Computed values

With MACE-MPA-0+D3(BJ) (machine-learned potential), we obtain for Pb4Zn2N2AsP [Pm] (remark: doubtful: it relaxed to a cell whose proportions differ from the given one's by over 8%) a G_VRH of 9.17 GPa, an isotropic Young's modulus in the Voigt–Reuss–Hill (VRH) scheme of 24.87 GPa, a Poisson's ratio (Voigt–Reuss–Hill average) of 0.356, a polycrystalline longitudinal sound velocity of 2.250 km s⁻¹, a speed of sound (shear waves, polycrystal) of 1.062 km s⁻¹ and a θD from elastic constants of 126.4 K.
Calculations on C7H6N4Se3 [P-1] with PET-MAD-S 1.6+D3(BJ) (machine-learned potential) yield a G_VRH of 4.52 GPa, an isotropic Young's modulus in the Voigt–Reuss–Hill (VRH) scheme of 11.50 GPa and a Poisson's ratio (Voigt–Reuss–Hill average) of 0.271.
Calculations on Ga2PSb [P3m1, trigonal] with DFT-PBEsol yield a G_VRH of 35.25 GPa, an isotropic Young's modulus in the Voigt–Reuss–Hill (VRH) scheme of 89.12 GPa, a C11 of 111.0 GPa, a C12 of 44.50 GPa, a C13 of 28.32 GPa and a C33 of 142.9 GPa.
With PET-OMat-S (machine-learned potential), we obtain for MnPt2Ni4 [C2/m, monoclinic] a G_VRH of 87.01 GPa, an isotropic Young's modulus in the Voigt–Reuss–Hill (VRH) scheme of 228.2 GPa, a Poisson's ratio (Voigt–Reuss–Hill average) of 0.311, a polycrystalline longitudinal sound velocity of 4.916 km s⁻¹, a speed of sound (shear waves, polycrystal) of 2.574 km s⁻¹ and a θD from elastic constants of 371.5 K.
Calculations on Pt3CuAl3 [R3m, rhombohedral] with EAM (force field) (remark: doubtful: it relaxed to a cell whose proportions differ from the given one's by over 8%) yield a G_VRH of 46.54 GPa, an isotropic Young's modulus in the Voigt–Reuss–Hill (VRH) scheme of 126.2 GPa, a C11 of 233.8 GPa, a C12 of 127.7 GPa, a C13 of 102.9 GPa and a C33 of 189.8 GPa.
Calculations on FeIr3Ni2 [Cmmm, orthorhombic] (on the lattice of FeCo3Ni2) with SevenNet-0 (machine-learned potential) yield a G_VRH of 124.4 GPa, an isotropic Young's modulus in the Voigt–Reuss–Hill (VRH) scheme of 346.9 GPa, a Poisson's ratio (Voigt–Reuss–Hill average) of 0.395, a polycrystalline longitudinal sound velocity of 6.126 km s⁻¹, a speed of sound (shear waves, polycrystal) of 2.557 km s⁻¹ and a θD from elastic constants of 388.3 K.
With PET-MAD-S 1.6 (machine-learned potential), we obtain for Hf3GeN [Cmcm] a G_VRH of 108.7 GPa, an isotropic Young's modulus in the Voigt–Reuss–Hill (VRH) scheme of 264.3 GPa, a Poisson's ratio (Voigt–Reuss–Hill average) of 0.216, a polycrystalline longitudinal sound velocity of 4.834 km s⁻¹, a speed of sound (shear waves, polycrystal) of 2.909 km s⁻¹ and a θD from elastic constants of 379.4 K.
With DFT-r2SCAN, we obtain for Cd2HgS3 [Imm2] a G_VRH of 16.27 GPa, an isotropic Young's modulus in the Voigt–Reuss–Hill (VRH) scheme of 44.75 GPa, a Poisson's ratio (Voigt–Reuss–Hill average) of 0.375, a polycrystalline longitudinal sound velocity of 3.810 km s⁻¹ and a speed of sound (shear waves, polycrystal) of 1.703 km s⁻¹.
With SevenNet-0 (machine-learned potential), we obtain for Co6GaAl5 [Cmmm, orthorhombic] a G_VRH of 72.64 GPa, an isotropic Young's modulus in the Voigt–Reuss–Hill (VRH) scheme of 193.1 GPa, a Poisson's ratio (Voigt–Reuss–Hill average) of 0.329, a polycrystalline longitudinal sound velocity of 6.572 km s⁻¹, a speed of sound (shear waves, polycrystal) of 3.315 km s⁻¹ and a θD from elastic constants of 487.6 K.
With GFN1-xTB (tight binding), we obtain for Cu [Fm-3m, cubic] a G_VRH of 17.89 GPa, an isotropic Young's modulus in the Voigt–Reuss–Hill (VRH) scheme of 49.58 GPa, a C11 of 86.84 GPa, a C12 of 64.76 GPa, a C44 of 24.73 GPa and a Poisson's ratio (Voigt–Reuss–Hill average) of 0.385. When it is measured, the shear modulus is 48.3 GPa (293 K, isotropic aggregate), the Young's modulus is 130 GPa (soft), the C11 is 168.3 GPa (single crystal, 298 K), the C12 is 121 GPa (fcc, single crystal, 298 K), the C44 is 75.8 GPa (fcc, single crystal, 298 K) and the Poisson's ratio is 0.35 (fcc).
Calculations on Fe2NiB2 [P4/mbm, tetragonal] with DFT-PBEsol yield a G_VRH of 127.7 GPa, an isotropic Young's modulus in the Voigt–Reuss–Hill (VRH) scheme of 328.2 GPa, a C11 of 372.2 GPa, a C12 of 169.3 GPa, a C13 of 215.1 GPa and a C33 of 345.1 GPa.
Calculations on Ce2RhGe [P2_1/m, monoclinic] with MACE-MPA-0 (machine-learned potential) yield a G_VRH of 19.12 GPa, an isotropic Young's modulus in the Voigt–Reuss–Hill (VRH) scheme of 52.50 GPa, a Poisson's ratio (Voigt–Reuss–Hill average) of 0.373, a polycrystalline longitudinal sound velocity of 3.421 km s⁻¹, a speed of sound (shear waves, polycrystal) of 1.540 km s⁻¹ and a θD from elastic constants of 180.6 K.